First-principles data

Q: What does hybrid DFT (HSE06) give for the point defect Cr(Zr) in m-ZrO2 (charge +1, spin 1/2, about C1 symmetry, nucleus: Zr with 7 O at 2.06 to 2.31 Å, 3.33 Å from the atom with the most spin) (remark: hardly checked against measurements for such a metal; the isotropic part lacks core polarization)?
A: The axial ⁹¹Zr hyperfine coupling b (A∥ = a + 2b) is -1.03 MHz.

Task: estimate the PBEsol on HSE06 geometries result for a nearest-neighbor H(i)–Ta(Hf) pair in HfZrO4 in #7 (polar orthorhombic phase, Hf and Zr in alternate (001) planes, charge +1, spin 1/2, about C1 symmetry, nucleus: Zr with 7 O at 2.04 to 2.25 Å, 3.46 Å from the atom with the most spin) (remark: hardly checked against measurements for such a metal; this charge is never the stable one; the isotropic part lacks core polarization).
Answer: axial ⁹¹Zr hyperfine coupling b (A∥ = a + 2b) -0.62 MHz